Calculated properties

Task: estimate the RPBE//rev-vdW-DF2 result for the reaction cyclo[CCH(O)CH2CH2CCHCHCH2]* → cyclo[CCH(O)CH2CH2CCHCHCH]* + H* on Rh(100).
Answer: activation barrier from the adsorbed reactant 0.59 eV

Q: What does rev-vdW-DF2 give for CH3CH2I(ads) → C2H5(ads) + I(ads) on MeCp-covered Ir(111) (1.9 MeCp/nm²) (supercell area of 1.61 nm²) (remark: this method missed its lab check on clean surfaces' barriers; further bonds break past the saddle)?
A: The activation barrier from the adsorbed reactant is 0.40 eV and the reverse activation barrier from the separately adsorbed products is 1.61 eV.